Simulation summary

According to PBE0-D3(BJ), gaseous Al(iPr-amd)(CH3)2 (iPr-amd: N,N'-diisopropylacetamidinate) has a Al-C distance (centre to ligand) of 1.964 Å, a Al-N distance (centre to ligand) of 1.94 Å, an intrinsic atomic orbital charge on the central Al of 1.12 e and a Bader charge on the central Al of 2.39 e.
According to ωB97X-D3(BJ), an intermediate of the gas-phase ligand exchange RhCp(CO)2 + AlCl3 → RhCl(CO)2 + AlCpCl2 (singlet, with both the old and the new bonds) has a Al-C distance (bond that the reaction forms) of 2.03 Å and a Al-C Mayer bond order (bond that the reaction forms) of 0.95.
At the PBE0-D3(BJ) level, gaseous AlMeCl2 shows a Al-C distance (centre to ligand) of 1.927 Å, a Al-Cl distance (centre to ligand) of 2.090 Å, an intrinsic atomic orbital charge on the central Al of 1.09 e and a Bader charge on the central Al of 2.35 e.
According to ωB97X-D3(BJ), gaseous AlMe2(SMe) (name: (methanethiolato)dimethylaluminium) has a Al-C distance (center to ligand) of 1.946 Å, a Al-S distance of 2.178 Å, a C-Al-C angle of 125 degrees, a smallest C-Al-S angle of 117 degrees and a largest C-Al-S angle of 118 degrees.
According to ωB97X-D3(BJ), the transition-state structure for vapor-phase formation of Al(OSiH2OSiH2CH3)(CH3)2 from Al(CH3)3 and cyclo-(OSiH2OSiH2) (singlet path; second reactant: a molecular model of a siloxane ring of two Si; surface modeled: silica) has a Al-C distance (breaking bond) of 2.21 Å, a Al-C Mayer bond order (breaking bond) of 0.42, a Si-O distance (breaking bond) of 1.91 Å, a Si-O Mayer bond order (breaking bond) of 0.56, a Al-O distance (forming bond) of 1.79 Å and a Al-O Mayer bond order (forming bond) of 0.73.
According to ωB97X-D3(BJ), gaseous Al(C5Me5) (name: (pentamethylcyclopentadienyl)aluminium) has a Al-C distance (center to ligand) of 2.290 Å.
At the ωB97X-D3(BJ) level, the product complex of the gas-phase ligand exchange Pt(CH3)2(cod) + AlH3 → PtH(CH3)(cod) + AlH2(CH3) (singlet; cod: 1,5-cyclooctadiene) shows a Al-C distance (bond that the reaction forms) of 1.95 Å and a Al-C Mayer bond order (bond that the reaction forms) of 1.11.
At the ωB97X-D3(BJ) level, an intermediate formed when In(CH3)3 undergoes gas-phase ligand exchange with AlH3 to yield InH(CH3)2 and AlH2(CH3) (singlet, with both the old and the new bonds) shows a Al-C distance (bond that the reaction forms) of 2.07 Å and a Al-C Mayer bond order (bond that the reaction forms) of 0.77.
At the ωB97X-D3(BJ) level, the reactant complex of the gas-phase ligand exchange Ru(EtCp)2 + AlCl3 → Ru(EtCp)Cl + Al(EtCp)Cl2 (singlet) shows a Al-C distance (bond that the reaction forms) of 2.20 Å and a Al-C Mayer bond order (bond that the reaction forms) of 0.55.
At the ωB97X-D3(BJ) level, gaseous AlMe(NHtBu)⁻ (singlet, anion of: (tert-butylamido)(methyl)aluminium) shows a Al-C distance (center to ligand) of 2.054 Å, a Al-N distance of 1.867 Å and a C-Al-N angle of 95 degrees.
At the ωB97X-D3(BJ) level, the first-order saddle point on the gas-phase protolysis pathway from AlH(CH3)2 + CH3OH to AlH(CH3O)(CH3) + CH4 (singlet path) shows a Al-C distance (breaking bond) of 2.13 Å, a Al-C Mayer bond order (breaking bond) of 0.66, a H-O distance (breaking bond) of 1.19 Å, a H-O Mayer bond order (breaking bond) of 0.47, a Al-O distance (forming bond) of 1.88 Å and a Al-O Mayer bond order (forming bond) of 0.60.
At the ωB97X-D3(BJ) level, the first-order saddle point on the gas-phase protolysis pathway from Al(C2H5)3 + CH3OH to Al(C2H5)2(CH3O) + C2H6 (singlet path) shows a Al-C distance (breaking bond) of 2.13 Å, a Al-C Mayer bond order (breaking bond) of 0.68, a H-O distance (breaking bond) of 1.17 Å, a H-O Mayer bond order (breaking bond) of 0.51, a Al-O distance (forming bond) of 1.89 Å and a Al-O Mayer bond order (forming bond) of 0.58.
At the ωB97X-D3(BJ) level, the transition state of the gas-phase ligand exchange Ir(C2H4)2Cp + AlCl3 → Ir(C2H4)2Cl + AlCpCl2 (singlet path, step 1 of 2) shows a Al-C distance (bond that the reaction forms) of 2.02 Å and a Al-C Mayer bond order (bond that the reaction forms) of 0.76.
According to ωB97X-D3(BJ), the first-order saddle point on the gas-phase protolysis pathway from Al(CH3)3 + N2H4 to Al(NH2NH)(CH3)2 + CH4 (singlet path) has a Al-C distance (breaking bond) of 2.18 Å, a Al-C Mayer bond order (breaking bond) of 0.58, a H-N distance (breaking bond) of 1.34 Å, a H-N Mayer bond order (breaking bond) of 0.39, a Al-N distance (forming bond) of 1.92 Å and a Al-N Mayer bond order (forming bond) of 0.73.
According to ωB97X-D3(BJ), the reactant complex of the gas-phase ligand exchange Rh(cod)Cp + AlH3 → RhH(cod) + AlH2Cp (singlet; cod: 1,5-cyclooctadiene) has a Al-C distance (bond that the reaction forms) of 2.85 Å and a Al-C Mayer bond order (bond that the reaction forms) of 0.09.
According to ωB97X-D3(BJ), the transition state of the gas-phase ligand exchange Ir(EtCp)(chd) + Al(CH3)3 → Ir(CH3)(chd) + Al(EtCp)(CH3)2 (singlet path, step 2 of 2; chd: 1,3-cyclohexadiene) has a Al-C distance (bond that the reaction forms) of 2.28 Å and a Al-C Mayer bond order (bond that the reaction forms) of 1.92.
At the ωB97X-D3(BJ) level, gaseous Al(vinyl)Cl⁺ (singlet, cation of: chloro(vinyl)aluminium) shows a Al-C distance (center to ligand) of 1.881 Å, a Al-Cl distance of 2.007 Å and a C-Al-Cl angle of 178 degrees.
At the ωB97X-D3(BJ) level, gaseous AlMe(OSiMe3)⁻ (singlet, anion of: methyl(trimethylsiloxo)aluminium) shows a Al-C distance (center to ligand) of 2.056 Å, a Al-O distance of 1.795 Å and a C-Al-O angle of 100 degrees.
According to ωB97X-D3(BJ), gaseous Al(iPr)⁺ (doublet, cation of: isopropylaluminium) has a Al-C distance (center to ligand) of 2.117 Å.
According to ωB97X-D3(BJ), the reactant complex of the gas-phase ligand exchange Pt(MeCp)(CH3)3 + Al(CH3)2Cl → Pt(MeCp)(CH3)2Cl + Al(CH3)3 (singlet) has a Al-C distance (bond that the reaction forms) of 2.89 Å and a Al-C Mayer bond order (bond that the reaction forms) of 0.10.
At the ωB97X-D3(BJ) level, gaseous AlMe(NEt2)⁺ (singlet, cation of: (diethylamido)(methyl)aluminium) shows a Al-C distance (center to ligand) of 1.905 Å, a Al-N distance of 1.727 Å and a C-Al-N angle of 179 degrees.
At the ωB97X-D3(BJ) level, gaseous AlMe2(NCO) (name: (isocyanato)dimethylaluminium) shows a Al-C distance (center to ligand) of 1.942 Å, a Al-N distance of 1.788 Å, a C-Al-C angle of 127 degrees and a C-Al-N angle of 116 degrees.
At the ωB97X-D3(BJ) level, the gas-phase reaction Al(CH3)3 + CH3OH → Al(CH3O)(CH3)2 + CH4 shows a Al-C distance (reacting bond in the first reactant) of 1.96 Å, a Al-C Mayer bond order (reacting bond in the first reactant) of 1.05, a Hirshfeld charge on the Al in the first reactant of 0.59 e, a H-O distance (reacting bond in the second reactant) of 0.96 Å and a H-O Mayer bond order (reacting bond in the second reactant) of 0.98.
According to ωB97X-D3(BJ), gaseous AlEtCl⁺ (singlet, cation of: chloro(ethyl)aluminium) has a Al-C distance (center to ligand) of 1.920 Å, a Al-Cl distance of 2.011 Å and a C-Al-Cl angle of 178 degrees.